Calculated properties

Crystal, Space group, Functional, Calculated bandgap energy [eV]
Ti₂TaAl₃, Cmmm, N12, 0.00